First-principles data

r2SCAN gives a free-standing 0.64 nm diameter [10-10] nanowire of Pd2Al3 in P-3m1 (15 atoms per repeat, as Al9Pd6) (remark: partly reconstructed from the ideal cut) a mean change in bond length on relaxing from the ideal cut of 1.4 % and a largest distance between nuclei across the wire of 4.9 Å.
r2SCAN predicts that an unsupported nanowire of diameter 1.58 nm with its axis along [110], made of NbP in I41md, #109 (58 atoms/cell, cell formula Nb29P29) (remark: partly reconstructed from the ideal cut; magnetic here, unlike the bulk, perhaps spuriously) has a mean change in bond length on relaxing from the ideal cut of -0.3 % and a largest distance between nuclei across the wire of 15.0 Å.
r2SCAN gives an unsupported nanowire of diameter 0.87 nm with its axis along [100], made of Ru2Si in Pnma, #62 (24 atoms/cell, cell formula Ru16Si8) (remark: partly reconstructed from the ideal cut) a mean change in bond length on relaxing from the ideal cut of -1.0 % and a largest distance between nuclei across the wire of 7.0 Å.
r2SCAN gives an unsupported nanowire of diameter 2.04 nm with its axis along [100], made of WSi2 in I4/mmm, #139 (78 atoms/cell, cell formula W26Si52) (remark: magnetic here, unlike the bulk, perhaps spuriously) a mean change in bond length on relaxing from the ideal cut of -0.5 % and a largest distance between nuclei across the wire of 19.7 Å.